Computed values

thermal ALD of Cu on Cu(111) from Cu(hfac)(cod), then CH3CH2OH, doses: 10 Pa for 2 s then 100 Pa for 10 s, with 5 s purges, cod: 1,5-cyclooctadiene, hfac: hexafluoroacetylacetonate by a mean-field microkinetic model on r2SCAN+rVV10//rev-vdW-DF2 (worse than guessing on published processes) (remark: this model missed its lab check; the precursor already loosens a ligand as it lands; the model has no sink for the precursor's carbon, so any that stays limits growth; self-limited growth, with solid C favoured; not yet steady; growth that counts as self-limited may still rise with the dose) => net growth per cycle of copper at a deposition temperature of 200 °C 1.2 atoms/nm²